Relaxed structures from a DFT study of interstitial Ca at the 90° Shockley partial in Si (Fd-3m)

They can include metastable forms and reference structures, such as a clean host or a free molecule. Learned potentials proposed many of the starting structures, and made any amorphous part.

The defect in the dipole's cell (CaSi576, charge +2), relaxed in r2SCAN:
577
Lattice="18.8433 -18.9121 -0.0004 21.0148 18.9121 -0.0003 0 0 15.3992" pbc="T T T"
Si 16.471 -12.975 0.046
Si 23.086 -12.996 0.043
Si 18.685 -12.194 0.039
Si 25.259 -12.167 0.034
Si 11.944 -9.816 0.031
Si 14.183 -9.028 -0.002
Si 9.706 -5.78 0.048
Si 30.824 3.512 0.002
Si 30.74 5.892 0.034
Si 32.985 6.705 0.044
Si 26.256 9.065 0.002
Si 28.494 9.869 0.032
Si 15.172 12.166 0.033
Si 21.754 12.213 0.04
Si 17.345 12.997 0.042
Si 23.969 13 0.049
Si 21.014 -16.153 0.103
Si 16.594 -15.334 0.087
Si 7.475 -6.645 0.052
Si 9.695 -3.365 0.068
Si 31.776 -2.935 0.135
Si 5.067 -2.747 0.11
Si 35.406 2.768 0.083
Si 8.649 2.895 0.127
Si 4.346 3.565 0.102
Si 17.25 15.349 0.095
Si 23.872 15.359 0.094
Si 19.425 16.161 0.101
Si 37.966 -0.393 0.189
Si 2.484 0.403 0.195
Si 35.715 0.412 0.239
Si 4.741 -0.392 0.263
Si 31.334 -0.667 0.538
Si 9.09 0.618 0.533
Si 28.898 -0.884 1.378
Si 11.359 0.628 1.422
Si 15.739 -0.393 1.687
Si 22.388 -0.39 1.746
Si 18 0.398 1.749
Si 24.646 0.403 1.685
Si 26.342 -5.975 1.841
Si 26.355 -3.647 1.8
Si 13.146 -3.466 1.823
Si 19.891 -3.54 1.824
Si 28.594 -3.111 1.795
Si 15.446 -2.737 1.816
Si 22.126 -2.74 1.813
Si 18.281 2.746 1.812
Si 24.956 2.745 1.816
Si 11.777 2.909 1.782
Si 27.255 3.498 1.825
Si 13.991 3.595 1.799
Si 20.516 3.554 1.824
Si 14.055 5.932 1.84
Si 21.941 -9.854 1.916
Si 15.311 -9.808 1.929
Si 28.521 -9.805 1.863
Si 24.136 -9.061 1.905
Si 17.541 -9.039 1.917
Si 30.741 -6.801 1.858
Si 17.561 -6.68 1.874
Si 24.138 -6.723 1.864
Si 19.792 -5.898 1.864
Si 13.086 -5.845 1.879
Ca 29.841 1.534 1.868
Si 20.628 5.913 1.864
Si 27.344 5.88 1.882
Si 16.259 6.704 1.862
Si 22.86 6.706 1.874
Si 9.688 6.792 1.858
Si 16.282 9.048 1.904
Si 22.897 9.068 1.917
Si 11.906 9.796 1.863
Si 18.477 9.855 1.916
Si 25.128 9.852 1.93
Si 17.71 -16.14 2.028
Si 19.905 -15.348 2.021
Si 19.791 -12.994 1.971
Si 13.13 -12.948 1.985
Si 15.357 -12.172 1.969
Si 21.988 -12.205 1.963
Si 10.82 -9.011 1.96
Si 10.828 -6.608 1.961
Si 32.919 -5.995 1.967
Si 6.317 -5.882 1.983
Si 32.868 -3.663 2.048
Si 6.245 -3.511 2.022
Si 34.998 -2.772 2.031
Si 8.465 -2.647 2.03
Si 5.442 2.766 2.038
Si 34.358 3.611 2.03
Si 7.57 3.657 2.04
Si 7.51 5.987 1.967
Si 29.599 6.655 1.962
Si 29.612 9.058 1.961
Si 18.443 12.208 1.962
Si 25.107 12.222 1.969
Si 20.64 13.004 1.971
Si 20.537 15.359 2.02
Si 22.734 16.152 2.027
Si 1.417 -0.4 2.115
Si 39.024 0.412 2.112
Si 32.171 2.813 2.052
Si 34.679 -0.419 2.188
Si 5.807 0.421 2.212
Si 8.086 -0.31 2.393
Si 32.424 0.346 2.363
Si 12.372 -0.302 3.417
Si 27.902 0.194 3.486
Si 25.633 -0.44 3.612
Si 14.665 0.407 3.588
Si 23.17 -3.553 3.747
Si 16.546 -3.535 3.748
Si 25.389 -2.784 3.731
Si 18.807 -2.749 3.745
Si 12.023 -2.642 3.74
Si 19.071 -0.398 3.681
Si 21.325 0.41 3.683
Si 14.997 2.75 3.716
Si 21.6 2.76 3.744
Si 17.218 3.542 3.74
Si 23.86 3.556 3.748
Si 10.775 3.755 3.733
Si 18.641 -9.838 3.849
Si 25.225 -9.833 3.836
Si 20.855 -9.053 3.838
Si 27.422 -9.061 3.791
Si 14.198 -6.656 3.809
Si 20.873 -6.697 3.796
Si 27.42 -6.742 3.774
Si 29.647 -6.085 3.78
Si 16.453 -5.896 3.795
Si 23.086 -5.906 3.786
Si 29.661 -3.783 3.768
Si 28.298 2.667 3.833
Si 17.324 5.898 3.782
Si 23.966 5.917 3.794
Si 10.782 6.059 3.771
Si 13.001 6.735 3.769
Si 19.537 6.703 3.794
Si 26.219 6.685 3.81
Si 13.005 9.053 3.791
Si 19.571 9.061 3.835
Si 15.199 9.832 3.835
Si 21.784 9.854 3.847
Si 16.472 -12.976 3.904
Si 23.087 -12.995 3.895
Si 18.686 -12.196 3.892
Si 25.259 -12.165 3.886
Si 11.936 -9.827 3.885
Si 14.178 -9.035 3.851
Si 7.474 -6.645 3.904
Si 9.706 -5.78 3.898
Si 9.694 -3.366 3.919
Si 30.727 5.843 3.902
Si 32.97 6.687 3.91
Si 26.255 9.067 3.85
Si 28.493 9.869 3.886
Si 15.171 12.166 3.888
Si 21.754 12.214 3.89
Si 17.343 13.001 3.892
Si 23.969 13 3.899
Si 23.871 15.359 3.945
Si 21.015 -16.152 3.955
Si 16.598 -15.335 3.955
Si 31.771 -2.865 3.958
Si 5.067 -2.747 3.96
Si 37.955 -0.393 4.043
Si 2.484 0.403 4.047
Si 35.412 2.768 3.992
Si 8.649 2.895 3.977
Si 30.772 3.437 3.967
Si 4.347 3.566 3.953
Si 17.248 15.354 3.954
Si 19.423 16.162 3.953
Si 4.741 -0.392 4.113
Si 35.697 0.408 4.114
Si 31.325 -0.574 4.36
Si 9.09 0.618 4.383
Si 29.051 -0.639 5.295
Si 11.359 0.629 5.273
Si 15.738 -0.394 5.537
Si 22.377 -0.392 5.611
Si 17.999 0.398 5.6
Si 24.629 0.401 5.571
Si 11.777 2.909 5.632
Si 13.991 3.595 5.649
Si 28.522 -9.804 5.714
Si 30.743 -6.804 5.716
Si 17.555 -6.688 5.725
Si 24.159 -6.701 5.716
Si 19.787 -5.902 5.717
Si 26.367 -5.937 5.695
Si 13.085 -5.847 5.73
Si 26.423 -3.599 5.661
Si 13.146 -3.468 5.673
Si 19.886 -3.544 5.677
Si 28.644 -2.923 5.651
Si 15.445 -2.738 5.667
Si 22.12 -2.743 5.669
Si 18.281 2.746 5.661
Si 24.933 2.747 5.677
Si 20.517 3.554 5.674
Si 14.055 5.933 5.69
Si 20.628 5.913 5.714
Si 27.335 5.89 5.734
Si 16.259 6.705 5.712
Si 22.86 6.706 5.725
Si 9.688 6.792 5.708
Si 11.907 9.795 5.716
Si 13.105 -13 5.839
Si 19.795 -12.991 5.824
Si 15.332 -12.197 5.821
Si 21.992 -12.199 5.814
Si 15.299 -9.828 5.781
Si 21.949 -9.846 5.768
Si 10.817 -9.014 5.812
Si 17.53 -9.05 5.768
Si 24.145 -9.044 5.757
Si 10.827 -6.611 5.811
Si 32.912 -5.973 5.809
Si 6.317 -5.881 5.834
Si 27.219 3.511 5.752
Si 7.51 5.988 5.817
Si 29.597 6.647 5.822
Si 16.282 9.048 5.755
Si 22.897 9.068 5.766
Si 29.611 9.05 5.811
Si 18.477 9.856 5.765
Si 25.128 9.852 5.78
Si 18.442 12.21 5.812
Si 25.106 12.223 5.818
Si 20.639 13.005 5.82
Si 17.718 -16.139 5.887
Si 19.911 -15.345 5.875
Si 32.851 -3.635 5.88
Si 6.244 -3.51 5.872
Si 34.986 -2.757 5.884
Si 8.464 -2.647 5.88
Si 31.988 2.667 5.906
Si 5.442 2.767 5.888
Si 34.205 3.543 5.881
Si 7.571 3.657 5.89
Si 20.535 15.36 5.871
Si 22.732 16.152 5.877
Si 1.413 -0.401 5.964
Si 39.02 0.412 5.964
Si 34.619 -0.411 6.057
Si 5.806 0.421 6.062
Si 8.086 -0.311 6.243
Si 32.337 0.326 6.237
Si 12.372 -0.303 7.267
Si 28.029 0.312 7.281
Si 25.737 -0.405 7.448
Si 14.665 0.407 7.438
Si 19.065 -0.399 7.535
Si 21.316 0.41 7.541
Si 27.423 -9.057 7.64
Si 20.881 -6.692 7.645
Si 27.424 -6.738 7.623
Si 29.643 -6.066 7.624
Si 16.45 -5.899 7.645
Si 23.095 -5.892 7.635
Si 29.654 -3.762 7.597
Si 16.545 -3.537 7.599
Si 23.192 -3.536 7.594
Si 18.804 -2.75 7.598
Si 25.414 -2.748 7.573
Si 12.023 -2.643 7.59
Si 28.404 2.648 7.609
Si 14.997 2.749 7.565
Si 21.593 2.76 7.599
Si 17.218 3.542 7.59
Si 23.85 3.555 7.61
Si 10.776 3.756 7.583
Si 17.324 5.898 7.632
Si 23.965 5.917 7.646
Si 10.782 6.06 7.621
Si 13.002 6.735 7.62
Si 19.537 6.703 7.643
Si 13.006 9.054 7.642
Si 23.088 -12.994 7.745
Si 18.68 -12.198 7.741
Si 25.26 -12.162 7.736
Si 11.933 -9.838 7.735
Si 18.641 -9.839 7.698
Si 25.227 -9.829 7.686
Si 14.172 -9.041 7.701
Si 20.856 -9.049 7.687
Si 14.196 -6.661 7.659
Si 9.705 -5.781 7.748
Si 26.218 6.688 7.667
Si 19.57 9.062 7.685
Si 26.254 9.068 7.702
Si 15.198 9.84 7.681
Si 21.784 9.855 7.696
Si 28.493 9.867 7.735
Si 15.167 12.176 7.73
Si 21.753 12.214 7.74
Si 17.341 13.004 7.741
Si 23.967 13.001 7.749
Si 21.018 -16.152 7.807
Si 16.569 -15.341 7.796
Si 16.465 -12.983 7.751
Si 7.475 -6.647 7.753
Si 9.694 -3.367 7.768
Si 31.775 -2.885 7.825
Si 5.065 -2.746 7.81
Si 35.374 2.763 7.815
Si 8.65 2.895 7.827
Si 30.731 3.395 7.775
Si 4.349 3.567 7.803
Si 30.724 5.809 7.751
Si 32.956 6.676 7.755
Si 17.241 15.356 7.8
Si 23.87 15.36 7.794
Si 19.418 16.163 7.802
Si 37.946 -0.392 7.892
Si 2.481 0.402 7.896
Si 4.738 -0.392 7.963
Si 35.688 0.406 7.957
Si 31.326 -0.608 8.228
Si 9.091 0.618 8.233
Si 29.059 -0.626 9.125
Si 11.359 0.629 9.122
Si 15.736 -0.394 9.389
Si 24.664 0.404 9.394
Si 26.367 -5.931 9.541
Si 26.426 -3.594 9.503
Si 13.145 -3.469 9.523
Si 19.893 -3.541 9.524
Si 28.64 -2.907 9.486
Si 15.444 -2.739 9.517
Si 22.129 -2.737 9.515
Si 22.402 -0.388 9.452
Si 17.996 0.398 9.453
Si 18.278 2.747 9.513
Si 24.966 2.749 9.518
Si 11.778 2.909 9.481
Si 27.266 3.489 9.526
Si 13.992 3.594 9.498
Si 20.511 3.556 9.526
Si 14.057 5.93 9.538
Si 15.298 -9.831 9.629
Si 21.949 -9.845 9.616
Si 28.522 -9.803 9.562
Si 17.53 -9.051 9.617
Si 24.144 -9.042 9.605
Si 30.74 -6.795 9.559
Si 17.558 -6.688 9.574
Si 24.161 -6.698 9.564
Si 19.79 -5.9 9.565
Si 13.084 -5.849 9.578
Si 20.627 5.914 9.564
Si 27.341 5.87 9.58
Si 16.259 6.707 9.56
Si 22.859 6.707 9.575
Si 9.689 6.794 9.558
Si 16.282 9.051 9.601
Si 22.896 9.069 9.616
Si 11.906 9.801 9.563
Si 18.477 9.857 9.614
Si 25.126 9.855 9.63
Si 17.707 -16.14 9.726
Si 19.903 -15.347 9.72
Si 13.1 -13.008 9.682
Si 19.793 -12.992 9.671
Si 15.327 -12.201 9.668
Si 21.99 -12.199 9.662
Si 10.816 -9.016 9.659
Si 10.827 -6.612 9.66
Si 32.916 -5.982 9.663
Si 6.316 -5.88 9.681
Si 32.859 -3.651 9.735
Si 6.244 -3.509 9.721
Si 34.986 -2.757 9.734
Si 8.465 -2.646 9.729
Si 31.968 2.664 9.727
Si 5.444 2.767 9.738
Si 34.189 3.533 9.721
Si 7.572 3.658 9.739
Si 7.511 5.989 9.666
Si 29.597 6.641 9.66
Si 29.612 9.045 9.659
Si 18.441 12.211 9.66
Si 25.105 12.224 9.668
Si 20.638 13.005 9.67
Si 20.532 15.36 9.719
Si 22.73 16.152 9.727
Si 1.41 -0.401 9.815
Si 39.015 0.411 9.812
Si 34.62 -0.41 9.905
Si 5.807 0.421 9.911
Si 8.086 -0.31 10.092
Si 32.341 0.326 10.081
Si 12.371 -0.302 11.117
Si 28.037 0.309 11.115
Si 25.744 -0.402 11.289
Si 14.663 0.408 11.288
Si 29.649 -3.755 11.433
Si 16.547 -3.536 11.447
Si 23.195 -3.534 11.442
Si 18.808 -2.749 11.444
Si 25.417 -2.745 11.417
Si 12.023 -2.642 11.439
Si 19.074 -0.398 11.381
Si 21.329 0.411 11.381
Si 28.409 2.649 11.426
Si 14.996 2.75 11.416
Si 21.598 2.761 11.444
Si 17.216 3.544 11.441
Si 23.857 3.555 11.441
Si 10.776 3.755 11.432
Si 18.642 -9.838 11.545
Si 25.227 -9.829 11.534
Si 27.423 -9.056 11.488
Si 14.174 -9.04 11.549
Si 20.856 -9.048 11.535
Si 14.198 -6.66 11.507
Si 20.882 -6.691 11.493
Si 27.423 -6.736 11.468
Si 29.642 -6.061 11.469
Si 16.452 -5.898 11.493
Si 23.096 -5.89 11.483
Si 17.323 5.9 11.481
Si 23.967 5.917 11.494
Si 10.782 6.059 11.47
Si 13.002 6.732 11.467
Si 19.537 6.704 11.494
Si 26.22 6.688 11.503
Si 13.007 9.05 11.485
Si 19.57 9.061 11.534
Si 26.255 9.068 11.549
Si 15.2 9.833 11.532
Si 21.784 9.854 11.547
Si 16.571 -15.342 11.64
Si 16.466 -12.983 11.596
Si 23.087 -12.993 11.593
Si 18.68 -12.198 11.589
Si 25.26 -12.162 11.584
Si 11.935 -9.836 11.582
Si 7.474 -6.643 11.6
Si 9.705 -5.779 11.596
Si 9.694 -3.365 11.617
Si 30.735 3.393 11.609
Si 30.728 5.81 11.592
Si 32.957 6.678 11.598
Si 28.492 9.873 11.578
Si 15.171 12.167 11.58
Si 21.753 12.214 11.589
Si 17.342 13.002 11.592
Si 23.968 13 11.599
Si 17.242 15.355 11.648
Si 23.871 15.359 11.643
Si 21.017 -16.152 11.651
Si 31.773 -2.889 11.671
Si 5.066 -2.747 11.659
Si 37.946 -0.393 11.745
Si 2.485 0.403 11.743
Si 35.377 2.761 11.65
Si 8.65 2.895 11.677
Si 4.348 3.567 11.651
Si 19.418 16.163 11.654
Si 4.741 -0.392 11.811
Si 35.687 0.405 11.806
Si 31.335 -0.61 12.07
Si 9.09 0.617 12.083
Si 29.066 -0.631 12.959
Si 11.359 0.628 12.972
Si 15.738 -0.393 13.236
Si 24.663 0.402 13.233
Si 26.424 -3.597 13.347
Si 28.638 -2.912 13.331
Si 22.401 -0.389 13.3
Si 17.999 0.399 13.298
Si 11.777 2.909 13.332
Si 27.235 3.511 13.308
Si 13.991 3.595 13.349
Si 28.522 -9.806 13.409
Si 30.744 -6.81 13.394
Si 17.558 -6.686 13.422
Si 24.16 -6.7 13.412
Si 19.791 -5.899 13.413
Si 26.366 -5.935 13.388
Si 13.086 -5.845 13.426
Si 13.146 -3.466 13.371
Si 19.892 -3.541 13.372
Si 15.446 -2.737 13.365
Si 22.127 -2.738 13.36
Si 18.281 2.747 13.361
Si 24.946 2.748 13.362
Si 20.516 3.555 13.373
Si 14.055 5.932 13.389
Si 20.628 5.913 13.414
Si 27.339 5.889 13.425
Si 16.259 6.705 13.412
Si 22.86 6.705 13.423
Si 9.688 6.791 13.406
Si 11.908 9.789 13.406
Si 13.107 -13.001 13.524
Si 19.794 -12.991 13.519
Si 15.334 -12.197 13.515
Si 21.991 -12.199 13.511
Si 15.301 -9.827 13.477
Si 21.949 -9.845 13.464
Si 10.819 -9.009 13.505
Si 17.532 -9.048 13.465
Si 24.144 -9.043 13.454
Si 10.828 -6.607 13.509
Si 32.917 -5.99 13.513
Si 6.317 -5.881 13.532
Si 31.996 2.657 13.548
Si 7.51 5.987 13.515
Si 29.597 6.662 13.49
Si 16.282 9.048 13.453
Si 22.897 9.068 13.467
Si 29.611 9.061 13.503
Si 18.477 9.855 13.465
Si 25.128 9.851 13.48
Si 18.443 12.208 13.509
Si 25.107 12.222 13.518
Si 20.64 13.004 13.52
Si 17.715 -16.139 13.567
Si 19.908 -15.345 13.567
Si 32.858 -3.656 13.579
Si 6.244 -3.51 13.571
Si 34.988 -2.761 13.586
Si 8.465 -2.647 13.579
Si 5.442 2.766 13.587
Si 34.21 3.539 13.558
Si 7.57 3.656 13.589
Si 20.537 15.359 13.567
Si 22.733 16.152 13.576
Si 1.418 -0.4 13.661
Si 39.027 0.413 13.656
Si 34.623 -0.415 13.758
Si 5.806 0.42 13.76
Si 8.086 -0.311 13.942
Si 32.333 0.311 13.939
Si 28.032 0.303 14.944
Si 12.372 -0.302 14.966
Si 25.728 -0.4 15.14
Si 14.665 0.407 15.137
Si 19.071 -0.397 15.228
Si 21.323 0.411 15.227
Si 28.37 2.723 15.21
Si 27.421 -9.065 15.337
Si 20.879 -6.69 15.342
Si 27.417 -6.747 15.316
Si 29.647 -6.1 15.308
Si 16.455 -5.893 15.342
Si 23.094 -5.894 15.332
Si 29.65 -3.8 15.26
Si 16.548 -3.532 15.296
Si 23.187 -3.536 15.289
Si 18.808 -2.748 15.293
Si 25.411 -2.75 15.259
Si 12.023 -2.642 15.289
Si 14.997 2.75 15.266
Si 21.599 2.76 15.295
Si 17.218 3.542 15.29
Si 23.86 3.555 15.296
Si 10.775 3.755 15.282
Si 17.324 5.898 15.332
Si 23.967 5.916 15.344
Si 10.782 6.059 15.32
Si 13.001 6.735 15.319
Si 19.537 6.703 15.343
Si 13.004 9.054 15.338
Si 18.643 -9.835 15.395
Si 25.224 -9.835 15.383
Si 20.858 -9.048 15.384
Si 14.201 -6.651 15.356
Si 26.221 6.682 15.359
Si 19.571 9.061 15.385
Si 15.199 9.832 15.383
Si 21.785 9.854 15.396
